Simulation summary

1. (100)-oriented orthorhombic ordered GaP0.5Sb0.5 surface (Pmn2_1), t_film = 8.3 Å: HSE06 electron affinity 3.6 eV